Computed values

SrCaMoO5 (P1)
functional: HSE06 hybrid DFT
computed lowest direct band-gap energy E_dir: 4.465 eV

CaMg5As4 (P-3m1, No. 164), under biaxial strain of +1% in the (0001) plane
functional: HSEsol
computed lowest direct band-gap energy E_dir: 1.747 eV

CsH5P2O8 (P-1, No. 2), under biaxial strain of +1.5% in the (100) plane
functional: AM05
computed lowest direct band-gap energy E_dir: 5.877 eV

Cd6HgS7 (R3m, No. 160)
functional: HSE06 hybrid DFT
computed lowest direct band-gap energy E_dir: 1.598 eV

C4H10N2S4 (P21/c, No. 14), +3% shear deformation between [010] and [001]
functional: rVV10
computed lowest direct band-gap energy E_dir: 0.616 eV

CuAg3Hg2Si2S8 (P1, No. 1), at 1 GPa
functional: GW (G0W0@r²SCAN)
computed lowest direct band-gap energy E_dir: 1.355 eV

TiSOCl6 (P-1, No. 2), under biaxial strain of -1% in the (001) plane
functional: HSEsol
computed lowest direct band-gap energy E_dir: 3.660 eV

AlGa3Te3Se (Cm, No. 8), under biaxial strain of +1% in the (001) plane
functional: SOGGA11
computed lowest direct band-gap energy E_dir: 1.052 eV

In3AlAs2Sb2 (P-4m2), +3.6% uniaxial strain along [100]
functional: B3PW91
computed lowest direct band-gap energy E_dir: 0.594 eV

SrLa2TiO6 (R-3, No. 148)
functional: RS-DDH
computed lowest direct band-gap energy E_dir: 5.307 eV

LaYbH2O4 (Pm, No. 6), under biaxial strain of -0.8% in the (100) plane
functional: RS-DDH
remark: 4f levels left out
computed lowest direct band-gap energy E_dir: 6.335 eV
median photon energy hν for optical transitions: 12.42 eV

HfSn3O8 (Cmmm, No. 65), biaxially strained by -2.25% in the (100) plane, cell otherwise fixed
functional: SCAN
computed lowest direct band-gap energy E_dir: 2.942 eV

In5As3S3 (Pmm2, No. 25), biaxially strained by +3.6% in the (010) plane, cell otherwise fixed
functional: HSE06 hybrid DFT
computed lowest direct band-gap energy E_dir: 0.924 eV
E(ε) − E(0): 19.96 meV per atom
mean in-plane normal stress in the tension-positive convention: 2.970 GPa

Pb2ZrO2Se2 (I4/mmm, No. 139), ε_[110] = +3%, uniaxial
functional: r2SCAN meta-GGA
computed lowest direct band-gap energy E_dir: 1.998 eV

carbon ditelluride (P42/mnm, No. 136)
functional: v2-sregTM
computed lowest direct band-gap energy E_dir: 1.555 eV

Ti4IrRh3As4 (P-43m, No. 215), fixed Hf4IrRh3As4 cell
functional: r2SCAN meta-GGA
computed lowest direct band-gap energy E_dir: 1.043 eV

Mg3Ga2O6 (R3m)
functional: HSE06 hybrid DFT
computed lowest direct band-gap energy E_dir: 4.393 eV
Hill shear modulus: 52.95 GPa
E_VRH: 143.2 GPa
c11: 239.2 GPa
c12: 157.1 GPa
c13: 98.78 GPa

C12F8N4O2 (C2/m, No. 12)
functional: HISS
computed lowest direct band-gap energy E_dir: 2.556 eV

Ag2ZnSnS4 (P-42c)
functional: HSE06 hybrid DFT
computed lowest direct band-gap energy E_dir: 1.507 eV

Ag6Ge2O7 (P21, No. 4)
functional: HSE06 hybrid DFT
computed lowest direct band-gap energy E_dir: 1.417 eV

tritantalum pentanitride (Cmcm, No. 63), +3% [001] uniaxial strain, lateral dimensions fixed
functional: HSE06 hybrid DFT
computed lowest direct band-gap energy E_dir: 2.423 eV

C6H4S4 (P21/c, No. 14), at 3 GPa
functional: HSE06+D3(BJ)
computed lowest direct band-gap energy E_dir: 1.868 eV

dialuminium titanium pentaoxide (Pnnm, No. 58), at 5 GPa
functional: DD-PBE0
computed lowest direct band-gap energy E_dir: 6.704 eV

cubic double perovskite strontium aluminum niobate, under biaxial strain of +1.5% in the (001) plane
functional: M06-2X
computed lowest direct band-gap energy E_dir: 7.858 eV